Simulation summary

- amorphous gallium zinc oxide with an atomic Ga:Zn ratio of 1:2, O atom (neighbours Zn at 1.94 Å (which has 3 O), Ga at 1.95 Å (4 O), Zn at 2.02 Å (4 O), Zn at 2.14 Å (5 O); 3.47 Å from the defect) at an O vacancy (charge +2; the missing O was bonded to 1 Ga and 3 Zn; nearest metals Zn at 2.3 Å, Zn at 2.4 Å, Zn at 2.7 Å, Ga at 3.0 Å and Ga at 3.5 Å): LAK ΔSCF on r2SCAN geometries (remark: not checked against measurements; a learned potential made the glass; without the cell's charged background, about 0.2 eV higher per unit of positive charge) XPS chemical shift ΔEb of the O 1s level relative to its mean in the defect-free film 0.39 eV
- amorphous indium gallium zinc oxide with an atomic ratio of In:Ga:Zn = 10:1:1, O atom (neighbours In at 2.05 Å (which has 5 O), In at 2.09 Å (5 O), In at 2.18 Å (5 O); 2.56 Å from the defect) at an O vacancy holding one H (charge +1; as H on metal; the missing O was bonded to 3 In and 1 Ga; nearest metals Ga at 1.8 Å, In at 2.2 Å, In at 2.5 Å, In at 2.8 Å and In at 3.6 Å): HSE06 ΔSCF on r2SCAN geometries (remark: not checked against measurements; a learned potential made the glass; the structure isn't a minimum in HSE06; without the cell's charged background, about 0.2 eV higher per unit of positive charge) XPS chemical shift ΔEb of the O 1s level relative to its mean in the defect-free film 0.06 eV